Simulation summary

According to r²SCAN, a (130) slab of Ga2Ag4Ba in Cmmm, No. 65 has a work function Φ of 3.49 eV.